DFT results

Within r2SCAN+rVV10, P6/mmm HfB<sub>2</sub>(0001) on top of P6/mmm ZrB<sub>2</sub>(0001), fit 4 is found to have a work of separation per unit area of 9.02 J/m², a minimum interfacial distance of 2.51 Å and a contact potential difference V<sub>CPD</sub> of -1.37 eV.

Fm-3m KBr(100) on top of P4/nmm PrOI(001) was studied in r2SCAN+rVV10, where its work of separation per unit area equals 0.160 J/m², its minimum interfacial distance equals 3.83 Å and its interfacial dipole equals -0.00631 eV.